Simulation summary

| Compound | System | Functional | Remark | Result |
|---|---|---|---|---|
| free-standing (100) slab of antipolar orthorhombic (Pbca) Hf0.5Zr0.5O2 with 6 cation layers | indexing cell: 10.0 × 5.2 × 5.1 Å, cation order: alternating Hf/Zr planes, H2O coverage: 1 per 27 Å² cell on each face | r2SCAN+rVV10 | this method missed its lab check | surface energy (mean of both faces, relative to the crystal and free H2O at 0 K) 1.01 J/m²; energy change from the bare film (per H2O taken up, negative if favorable) -2.034 eV |
| freestanding ZrO2 membrane with (101) faces and 8 cation layers, derived from the polar oIII polymorph (Pca2_1) | biaxially strained by +1.5%, positive and negative faces capped with OH⁻ and H⁺ respectively, 1 of each per 38 Å² cell, polar axis [001] | one-shot HSE06 on r2SCAN+rVV10 orbitals and geometries | not checked against measurements | surface energy (mean of both faces, relative to the equally strained crystal and free H2O at 0 K) 1.12 J/m²; energy relative to the bulk monoclinic (P21/c) phase without strain and free H2O at 0 K 416.3 meV per cation; energy of the equally strained crystal that it was cut from relative to the bulk monoclinic (P21/c) phase without strain 81.5 meV per cation; energy change from the bare film (per pair of charges put on the faces, taking up H2O, negative if favorable) -2.794 eV |
| a free-standing (101) film of 8 cation layers cut from non-polar orthorhombic (Pbcn) HfO2 | indexed on a 4.9 × 5.7 × 5.2 Å cell, bare | r2SCAN on r2SCAN+rVV10 geometries | not checked against measurements | surface energy (mean of both faces) 1.73 J/m²; energy relative to the bulk monoclinic (P21/c) phase 642.7 meV per cation; energy of the crystal that it was cut from relative to the bulk monoclinic (P21/c) phase 92.7 meV per cation; magnitude of the difference between its faces' vacuum levels 0.00 eV |